Formula & Space group & System & Method & Remark & Result \\
\hline
monoclinic HfO2 & - & B_Hf, charge 0, C1 symmetry, atom: the defect's B, with 3 O and 1 Hf as neighbours & r²SCAN & - & single-atom spring constant k_max along the stiffest direction with all other atoms clamped 52.2 eV/Å²; self-force constant along the middle principal axis with the rest of the lattice frozen 38.5 eV/Å²; self-force constant along the softest principal axis with the rest of the lattice frozen 16.5 eV/Å² \\
diamond cubic Si & - & Au_Si-N_Si, charge -1, Cs symmetry, atom: the defect's N, with 3 Si as neighbours & r²SCAN & - & single-atom spring constant k_max along the stiffest direction with all other atoms clamped 18.3 eV/Å²; self-force constant along the middle principal axis with the rest of the lattice frozen 18.1 eV/Å²; self-force constant along the softest principal axis with the rest of the lattice frozen 5.52 eV/Å² \\
4H-SiC & - & C_Si-F_C, 4H polytype, charge -1, Cs symmetry, atom: the defect's C, with 3 C as neighbours & r²SCAN & - & single-atom spring constant k_max along the stiffest direction with all other atoms clamped 24.8 eV/Å²; self-force constant along the middle principal axis with the rest of the lattice frozen 23.0 eV/Å²; self-force constant along the softest principal axis with the rest of the lattice frozen 10.6 eV/Å² \\
HfZrO4 & Pc & interstitial N, polar orthorhombic phase, Hf and Zr in alternate (001) planes, charge +3, C1 symmetry, atom: the defect's N, with 3 O, 2 Hf and 1 Zr as neighbours & r²SCAN & - & single-atom spring constant k_max along the stiffest direction with all other atoms clamped 43.8 eV/Å²; self-force constant along the middle principal axis with the rest of the lattice frozen 23.3 eV/Å²; self-force constant along the softest principal axis with the rest of the lattice frozen 20.4 eV/Å² \\
orthorhombic N2 O1 Si2 & Cmc21 & P_Si-H_i, charge -2, C1 symmetry, atom: the defect's H, with 1 N as neighbours & r²SCAN & may depend on the cell's size and k-points & single-atom spring constant k_max along the stiffest direction with all other atoms clamped 22.2 eV/Å²; self-force constant along the middle principal axis with the rest of the lattice frozen 6.33 eV/Å²; self-force constant along the softest principal axis with the rest of the lattice frozen 3.26 eV/Å²; harmonic zero-point energy difference (H minus D) 83 meV \\
InGaZnO4 & P2/m & Si on Ga's site next to a vacancy of Zn, Ga and Zn ordered in rows, charge -1, C1 symmetry, atom: the defect's Si, with 4 O as neighbours & r²SCAN & - & single-atom spring constant k_max along the stiffest direction with all other atoms clamped 48.0 eV/Å²; self-force constant along the middle principal axis with the rest of the lattice frozen 40.6 eV/Å²; self-force constant along the softest principal axis with the rest of the lattice frozen 30.3 eV/Å² \\
alpha-quartz SiO2 & - & As_Si-F_O, charge 0, C1 symmetry, atom: the defect's F, with 1 Si as neighbours & r²SCAN & - & single-atom spring constant k_max along the stiffest direction with all other atoms clamped 37.5 eV/Å²; self-force constant along the middle principal axis with the rest of the lattice frozen 4.05 eV/Å²; self-force constant along the softest principal axis with the rest of the lattice frozen 3.49 eV/Å² \\
CuAu-I ordered In0.5Ga0.5As & - & Si_Ga-H_i, In and Ga in alternate (001) planes (the real alloy is mostly random), charge 0, Cs symmetry, atom: the defect's H, with 1 Si as neighbours & r²SCAN & - & single-atom spring constant k_max along the stiffest direction with all other atoms clamped 13.6 eV/Å²; self-force constant along the middle principal axis with the rest of the lattice frozen 2.95 eV/Å²; self-force constant along the softest principal axis with the rest of the lattice frozen 2.43 eV/Å²; harmonic zero-point energy difference (H minus D) 65 meV \\
beta-Si3N4 & P63/m & C_N, charge -1, Cs symmetry, atom: the defect's C, with 3 Si as neighbours & r²SCAN & - & single-atom spring constant k_max along the stiffest direction with all other atoms clamped 50.7 eV/Å²; self-force constant along the middle principal axis with the rest of the lattice frozen 42.0 eV/Å²; self-force constant along the softest principal axis with the rest of the lattice frozen 6.65 eV/Å² \\
sapphire (Al2O3) & - & F_O-H_i, charge 0, C1 symmetry, atom: the defect's F, with 3 Al and 1 H as neighbours & r²SCAN & - & single-atom spring constant k_max along the stiffest direction with all other atoms clamped 17.8 eV/Å²; self-force constant along the middle principal axis with the rest of the lattice frozen 13.6 eV/Å²; self-force constant along the softest principal axis with the rest of the lattice frozen 7.63 eV/Å² \\
bixbyite In2O3 & Ia-3 & interstitial N, charge +1, C1 symmetry, atom: the defect's N, with 1 O and 3 In as neighbours & r²SCAN & - & single-atom spring constant k_max along the stiffest direction with all other atoms clamped 59.7 eV/Å²; self-force constant along the middle principal axis with the rest of the lattice frozen 9.11 eV/Å²; self-force constant along the softest principal axis with the rest of the lattice frozen 3.75 eV/Å² \\
h-BN & P63/mmc & C_B-C_N, at the measured lattice, charge +1, C2v symmetry, atom: the defect's C nearest to C, with 1 C and 2 B as neighbours & r²SCAN & - & single-atom spring constant k_max along the stiffest direction with all other atoms clamped 55.4 eV/Å²; self-force constant along the middle principal axis with the rest of the lattice frozen 53.0 eV/Å²; self-force constant along the softest principal axis with the rest of the lattice frozen 10.0 eV/Å² \\